Computed values

We ran a collision-limit estimate on r2SCAN-D4//PBE0-D3(BJ) on the gas-phase reaction In(NMe2)(OiPr)2 → In(OiPr)2 + NMe2 (remark: not checked against measurements) and found that its log10 of the upper limit to the high-pressure-limit rate constant (s⁻¹) at 200 °C is -1.1 and its log10 of the upper limit to the high-pressure-limit rate constant (s⁻¹) at 300 °C is 2.5.
When the gas-phase reaction Ru(CO)4(PH3) → Ru(CO)3(PH3) + CO is calculated with a collision-limit estimate on ωB97M(2)//PBE0-D3(BJ) (remark: not checked against measurements), the log10 of the upper limit to the high-pressure-limit rate constant (s⁻¹) at 200 °C is 2.8.
We ran a collision-limit estimate on CCSD(T)//PBE0-D3(BJ) on the gas-phase reaction RuH2(PF3)4 → RuH2(PF3)3 + PF3 (remark: not checked against measurements) and found that its log10 of the upper limit to the high-pressure-limit rate constant (s⁻¹) at 200 °C is -1.7, its log10 of the upper limit to the high-pressure-limit rate constant (s⁻¹) at 300 °C is 2.0 and its log10 of the upper limit to the high-pressure-limit rate constant (s⁻¹) at 400 °C is 4.6.
We ran a collision-limit estimate on ωB97M-V//PBE0-D3(BJ) on the gas-phase reaction InMe2(SiH3) → InMe(SiH3) + Me (remark: not checked against measurements) and found that its log10 of the upper limit to the high-pressure-limit rate constant (s⁻¹) at 200 °C is -11.3, its log10 of the upper limit to the high-pressure-limit rate constant (s⁻¹) at 300 °C is -6.2 and its log10 of the upper limit to the high-pressure-limit rate constant (s⁻¹) at 400 °C is -2.6.
When the gas-phase reaction Hf(OMe)3(OEt) → Hf(OMe)3 + OEt is calculated with a collision-limit estimate on ωB97M-V//PBE0-D3(BJ) (remark: not checked against measurements), the log10 of the upper limit to the high-pressure-limit rate constant (s⁻¹) at 200 °C is -33.4, the log10 of the upper limit to the high-pressure-limit rate constant (s⁻¹) at 300 °C is -24.0 and the log10 of the upper limit to the high-pressure-limit rate constant (s⁻¹) at 400 °C is -17.4.
We ran a collision-limit estimate on ωB97M(2)//PBE0-D3(BJ) on the gas-phase reaction MgCp(CF3) → MgCp + CF3 (remark: not checked against measurements) and found that its log10 of the upper limit to the high-pressure-limit rate constant (s⁻¹) at 200 °C is -13.0, its log10 of the upper limit to the high-pressure-limit rate constant (s⁻¹) at 300 °C is -7.5 and its log10 of the upper limit to the high-pressure-limit rate constant (s⁻¹) at 400 °C is -3.7.
We ran a collision-limit estimate on r2SCAN-D4//PBE0-D3(BJ) on the gas-phase reaction La(Me-amd)3 → La(Me-amd)2 + Me-amd (Me-amd: N,N'-dimethylacetamidinato) (remark: not checked against measurements) and found that its log10 of the upper limit to the high-pressure-limit rate constant (s⁻¹) at 200 °C is -26.7, its log10 of the upper limit to the high-pressure-limit rate constant (s⁻¹) at 300 °C is -18.5 and its log10 of the upper limit to the high-pressure-limit rate constant (s⁻¹) at 400 °C is -12.8.
When the gas-phase reaction Cu(NMe2) → Cu + NMe2 is calculated with a collision-limit estimate on CCSD(T)//PBE0-D3(BJ) (remark: not checked against measurements; the program warned about an electronic state), the log10 of the upper limit to the high-pressure-limit rate constant (s⁻¹) at 200 °C is -6.1, the log10 of the upper limit to the high-pressure-limit rate constant (s⁻¹) at 300 °C is -2.2 and the log10 of the upper limit to the high-pressure-limit rate constant (s⁻¹) at 400 °C is 0.5.
When the gas-phase reaction Ni(CO)3(PF3) → Ni(CO)2(PF3) + CO is calculated with a collision-limit estimate on ωB97M(2)//PBE0-D3(BJ) (remark: not checked against measurements), the log10 of the upper limit to the high-pressure-limit rate constant (s⁻¹) at 200 °C is -0.2.
When the gas-phase reaction V(SiMe3)Cl3 → VCl3 + SiMe3 is calculated with a collision-limit estimate on CCSD(T)//PBE0-D3(BJ) (remark: not checked against measurements; the program warned about an electronic state), the log10 of the upper limit to the high-pressure-limit rate constant (s⁻¹) at 200 °C is -0.7, the log10 of the upper limit to the high-pressure-limit rate constant (s⁻¹) at 300 °C is 2.8 and the log10 of the upper limit to the high-pressure-limit rate constant (s⁻¹) at 400 °C is 5.3.
When the gas-phase reaction Pt(PF3)3 → Pt(PF3)2 + PF3 is calculated with a collision-limit estimate on ωB97M-V//PBE0-D3(BJ) (remark: not checked against measurements), the log10 of the upper limit to the high-pressure-limit rate constant (s⁻¹) at 200 °C is 4.7, the log10 of the upper limit to the high-pressure-limit rate constant (s⁻¹) at 300 °C is 7.2 and the log10 of the upper limit to the high-pressure-limit rate constant (s⁻¹) at 400 °C is 9.0.
We ran a collision-limit estimate on ωB97M-V//PBE0-D3(BJ) on the gas-phase reaction Ti(NEt2)(OMe)3 → Ti(OMe)3 + NEt2 (remark: not checked against measurements; unsure, as CCSD(T) disagrees) and found that its log10 of the upper limit to the high-pressure-limit rate constant (s⁻¹) at 200 °C is -9.9, its log10 of the upper limit to the high-pressure-limit rate constant (s⁻¹) at 300 °C is -4.6 and its log10 of the upper limit to the high-pressure-limit rate constant (s⁻¹) at 400 °C is -0.9.
When the gas-phase reaction SiCl3(Me-amd) → SiCl3 + Me-amd (Me-amd: N,N'-dimethylacetamidinato) is calculated with a collision-limit estimate on CCSD(T)//PBE0-D3(BJ) (remark: not checked against measurements; the program warned about an electronic state), the log10 of the upper limit to the high-pressure-limit rate constant (s⁻¹) at 200 °C is -26.6, the log10 of the upper limit to the high-pressure-limit rate constant (s⁻¹) at 300 °C is -18.4 and the log10 of the upper limit to the high-pressure-limit rate constant (s⁻¹) at 400 °C is -12.6.